First-principles data

Formula, Symmetry, Case, Functional, Remark, Result
β-Ga2O3, C2/m, "interstitial N, neutral, 1 unpaired electron, 1e20 defects/cm³", r2SCAN + T-matrix and Boltzmann transport, this method missed its lab check; leaves out scattering by the defect's spin or reorientation, defect contribution to the mean phonon scattering rate at 1.5 THz 1.2 ns⁻¹; defect contribution to the mean phonon scattering rate at 2 THz 4.7 ns⁻¹; defect contribution to the mean phonon scattering rate at 3 THz 40 ns⁻¹; defect contribution to the mean phonon scattering rate at 4 THz 62 ns⁻¹; defect contribution to the mean phonon scattering rate at 6 THz 67 ns⁻¹
wurtzite zinc(II) oxide, #186, "Pd atom occupying a Zn lattice site, charge state +1, 3 unpaired electrons, free-carrier scattering neglected, defect concentration 1 × 10²⁰ cm⁻³", PBEsol (partly with r2SCAN force constants) + T-matrix and Boltzmann transport, the same calculation in r2SCAN missed its lab check on dopants that give free carriers; the defect's scattering is probably a little low; leaves out scattering by the defect's spin or reorientation; the longest shear waves are probably too slow, defect contribution to the mean phonon scattering rate at 0.5 THz 0.041 ns⁻¹; defect contribution to the mean phonon scattering rate at 1 THz 0.95 ns⁻¹
wurtzite gallium(III) nitride, #186, "Sb atom occupying a Ga lattice site, charge state +1, 1 unpaired electron, free-carrier scattering neglected, defect concentration 1 × 10²⁰ cm⁻³", PBEsol (partly with r2SCAN force constants) + T-matrix and Boltzmann transport, the same calculation in r2SCAN missed its lab check on dopants that give free carriers; the defect's scattering is probably a little low; leaves out scattering by the defect's spin or reorientation, defect contribution to the mean phonon scattering rate at 1 THz 1.0 ns⁻¹; defect contribution to the mean phonon scattering rate at 1.5 THz 9.8 ns⁻¹; defect contribution to the mean phonon scattering rate at 2 THz 110 ns⁻¹; defect contribution to the mean phonon scattering rate at 3 THz 150 ns⁻¹; defect contribution to the mean phonon scattering rate at 4 THz 55 ns⁻¹; defect contribution to the mean phonon scattering rate at 6 THz 42 ns⁻¹
rhombohedral indium gallium zinc oxide (ZnInGaO4), #160, "Er atom occupying a Ga lattice site, ordered cell, neutral defect density 1e20 cm⁻³", PBEsol (partly with r2SCAN force constants) + T-matrix and Boltzmann transport, "the same calculation in r2SCAN missed its lab check; the real, disordered material conducts heat much less well", defect contribution to the mean phonon scattering rate at 1 THz 0.39 ns⁻¹; defect contribution to the mean phonon scattering rate at 1.5 THz 3.6 ns⁻¹; defect contribution to the mean phonon scattering rate at 4 THz 29 ns⁻¹